binary-encounter-Bethe (BEB) theory on Hartree-Fock orbitals with an ωB97M-V threshold run on gaseous Ta(OMe)4, name: tetramethoxotantalum (remark: not checked against measurements; Hartree-Fock's electronic state may differ from DFT's) finished: total electron impact ionisation cross-section at 50 eV = 19.2 Å², total electron impact ionisation cross-section at 70 eV = 21.0 Å², total electron impact ionisation cross-section at 100 eV = 21.1 Å², total electron impact ionisation cross-section at 200 eV = 17.5 Å², total electron impact ionisation cross-section at 500 eV = 10.6 Å², total electron impact ionisation cross-section at 1000 eV = 6.54 Å²
binary-encounter-Bethe (BEB) theory on Hartree-Fock orbitals with an ωB97M-V threshold run on gaseous ZrO, name: zirconium monoxide (remark: not checked against measurements; its ionization threshold is unsure; Hartree-Fock's electronic state may differ from DFT's; a ground state's spin is unsure; spin-contaminated) finished: total electron impact ionisation cross-section at 50 eV = 7.29 Å², total electron impact ionisation cross-section at 70 eV = 7.29 Å², total electron impact ionisation cross-section at 100 eV = 6.88 Å², total electron impact ionisation cross-section at 200 eV = 5.34 Å², total electron impact ionisation cross-section at 500 eV = 3.12 Å², total electron impact ionisation cross-section at 1000 eV = 1.89 Å²